Simulation summary

Formula & Case & Theory & Remark & log10 of the rate constant from the adsorbed state in s⁻¹ at 250 °C & Decadic logarithm of the reaction probability per incident molecule at 250 °C \\
\hline
bare Cu(111) surface & reaction [CH3O3S]* + Ru(tmm)(CO)3 → [CH3O3S]Ru(tmm)(CO)2* + CO (Ru(tmm)(CO)3 = tricarbonyl(trimethylenemethane)ruthenium) at a full inhibitor layer of methanesulfonic acid (bound by MeSO3H → CH3SO3* + ½ H2; 5.4 per nm²), surface cell area 1.48 nm², p = 10 Pa & transition-state theory on rev-vdW-DF2//r2SCAN+rVV10 & not checked against measurements; an unconfirmed saddle; the reference layer relaxed to a lower form; with estimated vibrations & -5.8 & -20.4 \\